DFT results

Task: estimate the HSE result for the scandium interstitial (Scᵢ) in diamond cubic Si (spin-polarized, total moment 1 μB at charge state +2 and 2 μB at charge state +1) (remark: the spin is unsure).
Answer: double donor level (2+/+) above E_v 0.55 eV and double donor level (2+/+) below E_c 0.59 eV
Experimentally, Si (Fd-3m) has a defect level below the conduction band of 0.5 eV (for Sc, double donor, interstitial).

Task: estimate the DD-RSH-CAM result for a rhenium substitutional on hafnium (Re_Hf) in monoclinic HfO₂ (P2₁/c) (remark: spin-orbit coupling matters here, and is left out; less sure for a partly filled d or f shell).
Answer: triple donor level (3+/2+) above E_v 1.65 eV, triple donor level (3+/2+) below E_c 5.13 eV, double donor level (2+/+) above E_v 2.27 eV, double donor level (2+/+) below E_c 4.52 eV, donor level (+/0) above E_v 3.37 eV and donor level (+/0) below E_c 3.41 eV

Q: What does HSE give for the vacancy–silicon complex (V_N–Si_N) in beta-Si₃N₄ (at N sites with 3 Si neighbors (average 1.74 Å) and 3 Si neighbors (average 1.74 Å), spin moment 0 μB in the -2 charge state and 1 μB in the -3 charge state)?
A: The triple acceptor level (2-/3-) above E_v is 5.42 eV and the triple acceptor level (2-/3-) below E_c is 0.35 eV.

Task: estimate the DD-RSH-CAM result for an aluminum substitutional on barium (Al_Ba) in tetragonal BaTiO₃ (P4mm) (remark: the perfect host is probably unstable at 0 K; this method missed its lab check).
Answer: donor level (+/0) above E_v 3.65 eV and donor level (+/0) below E_c 0.70 eV